Simulation summary

According to PBE0+D3(BJ), the (010) surface plane of orthorhombic AsIn3Sb2 (space group Imm2) (film 20.7 angstroms in thickness) has an electron affinity of 4.10 eV. According to DFT-LDA, the (11-20) surface plane of trigonal Al3NiPt (space group P3m1) (film 4.1 angstroms in thickness) (remark: doubtful) has a density of states within about 0.2 eV of the Fermi level of 0.519 states/eV per atom. At the r2SCAN meta-GGA level, the (001) surface plane of α-O4Sr2V (space group I4/mmm) (film 12.6 angstroms in thickness) shows a density of states within about 0.2 eV of the Fermi level of 0.325 states/eV per atom, a spin polarisation near the Fermi level of 96.27 % and a largest spin moment on one atom of 0.783 μB. At the Stillinger-Weber (force field) level, tetragonal ordered ZnTe0.5Se0.5 (space group P-4m2) shows an energy of mixing from ZnTe and ZnSe in the F-43m structure of 16.90 meV/atom. At the DFT (PBE) level, the Cu_Cr defect (site 3 of 4) in trigonal CCr4Mo4N7 (space group P3m1) (25% Cu doping) (remark: doubtful) shows a density of states within about 0.4 eV of the Fermi level of 0.548 states/eV per atom. According to rev-vdW-DF2, a neutral H interstitial in diamond cubic Si (space group Fd-3m) (32-atom cell, from the pure elements) (remark: doubtful: it includes the strain energy of another functional's geometry) has a formation energy of 1.62 eV. According to DFT-LDA, trigonal ordered In0.5Ga0.25Al0.25N (space group P3m1) has a computed smallest direct gap of 0.500 eV. According to DFT-LDA, the Cl_Se defect in rhombohedral ordered Cd0.5Zn0.5S0.5Se0.5 (space group R3m) (1/7 substitution) has a substitution energy of 0.78 eV. At the DFT (PBEsol) level, the (11-20) surface plane of trigonal ordered Cd0.5Hg0.5S0.5Te0.5 (space group P3m1) (film 8.9 angstroms in thickness) (remark: doubtful: it includes the strain energy of another functional's geometry) shows a surface energy of 0.15 J/m². At the DFT (PBE) level, a neutral S vacancy (site 2 of 3) in a sheet of As4S3Se3 (30-atom cell) (remark: doubtful) shows an electron affinity of 4.39 eV. At the DFT (PBEsol) level, a (11-20) film of ordered InP0.5Sb0.5 (roughly 9 Å in thickness, a {110} face of the cubic parent, outermost antimony substituted with bismuth) shows a mean distance to the nearest neighbour of 2.608 Å, a height between the outermost atoms of 7.914 Å and a distance from a replaced site to the nearest atom of the rest of the film of 2.859 Å. According to DFT-LDA, Li4SiO4 (space group Cmcm) has a volume of 8.7 Å³ per atom. At the DFT (PBE) level, the (11-20) surface of Ti2NCl (space group P-6m2) (9.0 Å film) shows a computed band gap of 0.00 eV. At the PET-MAD-S 1.6 (machine-learned potential) level, the Va_P⁰ defect (site 4 of 5) in monoclinic ordered In0.4Al0.6P (space group Cm) (30-atom cell, chemical potentials of the pure elements) shows a formation energy of 2.33 eV. At the PW91 level, the (010) surface plane of monoclinic AsIn3PSb (space group Cm) (film 4.4 angstroms in thickness) (remark: doubtful: it includes the strain energy of another functional's geometry) shows a surface energy of 0.35 J/m². At the DFT (PBEsol) level, the (110) surface plane of cubic CdO (space group F-43m) (film 7.3 angstroms in thickness) shows an ionization energy of 5.78 eV.